Compound  Symmetry  Method  Net moment [μB per atom]
Li₂AgLuCl₆  P312  DFT-r2SCAN  0.0